Computed values

| Formula | Symmetry | System | lab value | Method | Remark | Result |
|---|---|---|---|---|---|---|
| TiHfN | #31 | +2.4% [010] uniaxial strain | - | PBE | - | elastic strain energy 3.509 meV/atom; uniaxial stress σ (positive in tension) 3.671 GPa |
| NbTa5 | #10 | under biaxial strain of +1% in the (001) plane | - | r2SCAN | - | a-axis length 2.894 Å; lattice constant b 4.725 Å; c lattice constant 8.016 Å; theoretical density 15.12 g/cm³; average distance from each atom to its closest neighbor 2.828 Å; min. Nb–1NN distance 2.830 Å |
| SnGeSe2 | - | sheet, uniaxially strained in-plane by +0.8%, normal to a shortest lattice vector | - | CHGNet 0.3.0 (machine-learned potential) | - | lowest zone-centre optic mode frequency (negative when imaginary) 21.82 cm⁻¹ |
| YSiGeNbS8 | #119 | under biaxial strain of -1% in the (001) plane | - | LDA | - | V/N 20.7 Å^3/atom |
| In3P2Sb | Imm2 | - | - | BLYP | - | Debye temperature Θ_D from the average sound velocity 241.3 K |
| CuCdS2 | #156 | - | - | PBE | - | DOS within ~0.2 eV of E_F 0.538 states/eV per atom |
| Sn3GeS2Se6 | P-3m1 | +0.8% biaxial strain in the (0001) plane | - | PBE+D3(BJ) | doubtful: the gap is so narrow that the bands may be crossed or inverted | calculated lowest direct band-gap energy E_dir 0.503 eV |
| Bi2Sb2Te3Se3 | - | sheet, +1.6% biaxial strain in its plane | - | LDA | - | IP 5.48 eV |
| wurtzite HgTe | #186 | - | HgTe (zincblende, F-43m): band gap = 0.0 eV (298 K, zero-gap, direct) | PBE | doubtful: the gap is so narrow that the bands may be crossed or inverted | calculated lowest direct band-gap energy E_dir 0.026 eV |
| AlTiBi2O6 | #38 | -1% [010] uniaxial strain | - | PBEsol | - | V/N 11.8 Å^3/atom |
| NiCo3 | #10 | +1% [001] uniaxial strain | - | PBEsol | - | DOS within ~0.2 eV of E_F 0.859 states/eV per atom; spin polarisation near the Fermi level -64.63 %; maximum site-projected spin moment 1.653 μ_B; elastic strain energy 1.261 meV/atom; uniaxial stress σ (positive in tension) 3.902 GPa |
| AlSc2N3 | Immm | - | - | PBE | without LO-TO splitting | ω_max(Γ) 611 cm⁻¹ |